- bare monoclinic HfO2(-111), Co atom (bonded to 5 C and Co; one of 2 alike) of intact adsorbed dicobalt hexacarbonyl tert-butylacetylene, coverage 0.76 per nm²: r²SCAN ΔSCF on r²SCAN+rVV10 geometries (remark: not checked against measurements; at best metastable, as a reacted form is lower; less sure for a transition metal in a compound) core-level Co 2p3/2 binding-energy shift (relative to Co bonded to 5 C and Co in gaseous CCTBA) -1.19 eV, initial-state part of the Co 2p3/2 shift (relative to Co bonded to 5 C and Co in gaseous CCTBA) -0.30 eV, final-state (screening) part of the Co 2p3/2 shift (relative to Co bonded to 5 C and Co in gaseous CCTBA) -0.89 eV
- bare Co(0001) surface, surface Co atom (bonded to 9 Co, and to 2 C and Co of the adsorbate; 0.2 Å above the adsorbate-free surface's top heavy atom; one of 2 alike) beside intact adsorbed CoCp2, 1.19 nm⁻² coverage: RPBE ΔSCF on r²SCAN+rVV10 geometries (remark: its lab check passed, but had no case like this; partly dissociated, with a bond stretched by over 18%; at best metastable, as a reacted form is lower; about the mean of a spin-split line) XPS chemical shift of Co 2p3/2 from the substrate component -0.14 eV
- adsorbate-free CoSi2(111) cut to expose an intact Si-Co-Si sandwich layer, surface Co atom (bonded to 7 Si, and to I and Ti of the adsorbate; 0.4 Å below the adsorbate-free surface's top heavy atom; one of 2 alike) beside reacted TiI4 (split into I3Ti (on Co and Si) and I (on Co and Si)), 0.91 nm⁻² coverage: r²SCAN ΔSCF on r²SCAN+rVV10 geometries (remark: its lab check passed, but had no case like this; other products may be lower) XPS chemical shift of Co 2p3/2 from the substrate component -0.11 eV, initial-state Co 2p3/2 chemical shift referenced to the substrate signal 0.11 eV, ΔBE_final(Co 2p3/2) vs. substrate peak -0.22 eV
- clean TiN(100), Co atom (in C11H10Co2O5; bonded to 5 C and Co) of the adsorbed product of the step CCTBA → CO* + C11H10Co2O5* (CCTBA dissociates at its Co-C bond), 0.86 nm⁻² coverage: PBEsol ΔSCF on r²SCAN+rVV10 geometries (remark: not checked against measurements; the product may have lower forms; a charge-transfer final state, so the main line may lie higher; less sure for a transition metal in a compound) core-level Co 2p3/2 binding-energy shift (relative to Co bonded to 5 C and Co in gaseous CCTBA, after adding the adsorbate-free surface's work function) -3.85 eV
- hydroxylated α-cristobalite SiO2(101) (single silanols, 4.9 OH/nm²), Co atom (in CoHO2; bonded to O, and to 2 O of the surface) of the adsorbed product of the step O-Co(C5H5)* + H2O2 → O-Co(OOH)* + CpH (earlier: CoCp2 binds at O-H and loses Cp as CpH), 0.61 nm⁻² coverage: HSE06 ΔSCF on r²SCAN+rVV10 geometries (remark: not checked against measurements; the product may have lower forms; less sure, as electrons probably drifted into a level that the hole pulls down; about the mean of a spin-split line; functionals disagree widely; less sure for a transition metal in a compound) Co 2p3/2 core-electron binding-energy shift compared with Co bonded to 7 C in isolated gas-phase CoCp(CO)2 1.54 eV
- bare Al(111) surface, Co atom (in C5H5Co; bonded to 5 C, and to 4 Al of the surface) of the adsorbed product of the step CoCp2 → Co(C5H5)* + C5H5*, 0.91 nm⁻² coverage: RPBE ΔSCF on r²SCAN+rVV10 geometries (remark: not checked against measurements; the product may have lower forms; less sure for a transition metal in a compound) core-level Co 2p3/2 binding-energy shift (relative to Co bonded to 7 C in gaseous CoCp(CO)2, after adding the adsorbate-free surface's work function) -3.85 eV
- hydroxylated α-Al2O3(0001), with 15.3 bridging OH per nm², Co atom (in C2CoO2; bonded to 2 C, and to 2 O of the surface) of the adsorbed product of the step O-H* + CoCp(CO)2 → O-Co(CO)2* + CpH, coverage 0.73 per nm²: PBEsol ΔSCF on r²SCAN+rVV10 geometries (remark: not checked against measurements; the product may have lower forms; less sure, as electrons probably drifted into a level that the hole pulls down; less sure for a transition metal in a compound) Co 2p3/2 core-electron binding-energy shift compared with Co bonded to 7 C in isolated gas-phase CoCp(CO)2 -1.71 eV